Simulation summary

compound; system; method; remark; harmonic frequency [cm^-1]
Si(001)-(2×1):H surface; "band of the bend of H bonded to two Si (mixed with the bend of SiH bonded to two Si; the higher in wavenumber of 2 such; one mode per cell) at the reacting site after the step H* + H* → H2(g) (with both atoms from the first of two neighbouring top atoms that aren't dimerised (SiH-H and SiH-H); each site atom also has an outer H), computational cell 2.4 nm² in area"; PBEsol; the product may have lower forms; 793